DFT results

cluster of 2 manganese atoms on a bare (10-10)-oriented wurtzite ZnO substrate, lowest total energy among the structures sampled, no cluster-surface reaction by r2SCAN+rVV10 (remark: this method missed its lab check; the intact adatom is only metastable) => energy per atom to break the cluster up completely into isolated adatoms on the surface 0.25 eV, detachment energy of one atom to an isolated adatom 0.50 eV
a 3-atom Pd cluster on monolayer MoSe2, lowest form found, unreacted with the surface by rev-vdW-DF2 (remark: the same calculation in r2SCAN+rVV10 missed its lab check) => energy per atom to break the cluster up completely into isolated adatoms on the surface 0.18 eV, detachment energy of one atom to an isolated adatom 0.43 eV, formation energy per atom relative to the bulk metal 1.68 eV, E$_b$ = (E$_{slab}$ + n E$_{atom}$ − E$_{cluster}$/slab)/n 2.34 eV
a 2-atom Mg cluster on bare TiN(100), lowest form found, unreacted with the surface by RPBE (remark: the same calculation in r2SCAN+rVV10 missed its lab check) => energy per atom to break the cluster up completely into isolated adatoms on the surface 0.24 eV, detachment energy of one atom to an isolated adatom 0.48 eV, formation energy per atom relative to the bulk metal 0.85 eV, E$_b$ = (E$_{slab}$ + n E$_{atom}$ − E$_{cluster}$/slab)/n 0.48 eV
Zn_3 on fully CH$_3$-terminated Si(111) (one CH$_3$ on each top Si atom), lowest total energy among the structures sampled, no cluster-surface reaction by DFT-PBEsol (remark: the same calculation in r2SCAN+rVV10 missed its lab check; may include a change of the surface itself) => energy per atom to break the cluster up completely into isolated adatoms on the surface 0.20 eV, detachment energy of one atom to an isolated adatom 0.46 eV, formation energy per atom relative to the bulk metal 1.34 eV, E$_b$ = (E$_{slab}$ + n E$_{atom}$ − E$_{cluster}$/slab)/n 0.24 eV
a 3-atom Sb cluster on bare cubic TaN(100), distorted, lowest form found, unreacted with the surface by RPBE (remark: the same calculation in r2SCAN+rVV10 missed its lab check; a soft, vacancy-free slab, unlike the real crystal) => energy per atom to break the cluster up completely into isolated adatoms on the surface 0.41 eV, detachment energy of one atom to an isolated adatom 0.49 eV
a 2-atom Ta cluster on monolayer 1T-SnS2, lowest form found, including any reaction with the surface by r2SCAN+rVV10 (remark: this method missed its lab check; it reacts with the surface, and a lower structure may well be missing; the program warned about an electronic state) => energy per atom to break the cluster up completely into isolated adatoms on the surface 0.84 eV
Mo_6 on bare La$_2$O$_3$(0001) (hexagonal phase), lowest total energy among the structures sampled, no cluster-surface reaction by DFT-PBEsol (remark: the same calculation in r2SCAN+rVV10 missed its lab check; a cluster reacted with the surface in this method; the flat form isn't level) => energy per atom to break the cluster up completely into isolated adatoms on the surface 3.60 eV, detachment energy of one atom to an isolated adatom 4.80 eV, formation energy per atom relative to the bulk metal 2.38 eV, E$_b$ = (E$_{slab}$ + n E$_{atom}$ − E$_{cluster}$/slab)/n 4.74 eV, fragmentation energy into adsorbed clusters of 4 and 2 atoms 3.84 eV, fragmentation energy into adsorbed clusters of 3 and 3 atoms 4.24 eV
a 4-atom Al cluster on bare TaC(100), lowest form found, unreacted with the surface by DFT-PBEsol (remark: the same calculation in r2SCAN+rVV10 missed its lab check) => energy per atom to break the cluster up completely into isolated adatoms on the surface 0.35 eV, detachment energy of one atom to an isolated adatom 0.56 eV, formation energy per atom relative to the bulk metal 0.08 eV, E$_b$ = (E$_{slab}$ + n E$_{atom}$ − E$_{cluster}$/slab)/n 3.73 eV, fragmentation energy into adsorbed clusters of 2 and 2 atoms 0.33 eV
a 5-atom Pd cluster on Al(111), lowest form found, unreacted with the surface by r2SCAN+rVV10 (remark: this method missed its lab check; a larger cell may hold a lower, longer shape; rests on an intact structure that is metastable against reacting with the surface) => energy per atom to break the cluster up completely into isolated adatoms on the surface 0.22 eV, detachment energy of one atom to an isolated adatom 0.33 eV, E$_b$ = (E$_{slab}$ + n E$_{atom}$ − E$_{cluster}$/slab)/n 4.81 eV, fragmentation energy into adsorbed clusters of 3 and 2 atoms 0.45 eV
a 2-atom Ti cluster on bare CoSi2(111), ending in a Si-Co-Si trilayer, lowest form found, unreacted with the surface by r2SCAN+rVV10 (remark: this method missed its lab check) => energy per atom to break the cluster up completely into isolated adatoms on the surface -1.04 eV, detachment energy of one atom to an isolated adatom -2.08 eV, formation energy per atom relative to the bulk metal -0.56 eV, E$_b$ = (E$_{slab}$ + n E$_{atom}$ − E$_{cluster}$/slab)/n 5.43 eV
a 5-atom In cluster on Ir(111), lowest form found, unreacted with the surface by DFT-PBEsol (remark: the same calculation in r2SCAN+rVV10 missed its lab check) => energy per atom to break the cluster up completely into isolated adatoms on the surface 0.08 eV, E$_b$ = (E$_{slab}$ + n E$_{atom}$ − E$_{cluster}$/slab)/n 3.67 eV, fragmentation energy into adsorbed clusters of 3 and 2 atoms 0.12 eV
2-atom iron cluster supported on β-Si$_3$N$_4$(10-10) bearing 4.5 NH$_2$ and 4.5 NH per square nanometre, lowest total energy among the structures sampled, no cluster-surface reaction by DFT-PBEsol (remark: the same calculation in r2SCAN+rVV10 missed its lab check; may include a change of the surface itself; rests on an intact structure that is metastable against reacting with the surface; the flat form isn't level) => energy per atom to break the cluster up completely into isolated adatoms on the surface 1.18 eV, detachment energy of one atom to an isolated adatom 2.36 eV
Zn_2 on monolayer h-BN, lowest total energy among the structures sampled, no cluster-surface reaction by rev-vdW-DF2 (remark: the same calculation in r2SCAN+rVV10 missed its lab check) => energy per atom to break the cluster up completely into isolated adatoms on the surface 0.01 eV, detachment energy of one atom to an isolated adatom 0.03 eV, formation energy per atom relative to the bulk metal 0.97 eV, E$_b$ = (E$_{slab}$ + n E$_{atom}$ − E$_{cluster}$/slab)/n 0.14 eV
Nb2 cluster on Ta(110), lowest total energy among the structures sampled, no cluster-surface reaction by RPBE (remark: the same calculation in r2SCAN+rVV10 missed its lab check) => energy per atom to break the cluster up completely into isolated adatoms on the surface 0.35 eV, detachment energy of one atom to an isolated adatom 0.69 eV, formation energy per atom relative to the bulk metal 0.59 eV, E$_b$ = (E$_{slab}$ + n E$_{atom}$ − E$_{cluster}$/slab)/n 5.79 eV
Mg3 cluster on Ru(0001), lowest total energy among the structures sampled, no cluster-surface reaction by r2SCAN+rVV10 (remark: this method missed its lab check; a much lower form may have been missed; the program warned about an electronic state; the heaped form may be barely stable, or a saddle) => energy per atom to break the cluster up completely into isolated adatoms on the surface -0.09 eV, detachment energy of one atom to an isolated adatom -0.16 eV, formation energy per atom relative to the bulk metal -0.79 eV, E$_b$ = (E$_{slab}$ + n E$_{atom}$ − E$_{cluster}$/slab)/n 2.61 eV
Sn_3/NiAl(110) (clean surface), lowest total energy among the structures sampled, no cluster-surface reaction by RPBE (remark: the same calculation in r2SCAN+rVV10 missed its lab check) => energy per atom to break the cluster up completely into isolated adatoms on the surface 0.13 eV, detachment energy of one atom to an isolated adatom 0.19 eV, E$_b$ = (E$_{slab}$ + n E$_{atom}$ − E$_{cluster}$/slab)/n 3.26 eV